[vdW-DF] Nb2CoIr (space group Pmn21, #31) (remark: doubtful: it includes the strain energy of another functional's geometry): energy relative to the composition-weighted average of NbCo and NbIr in their Pnma forms = 7.250 meV atom⁻¹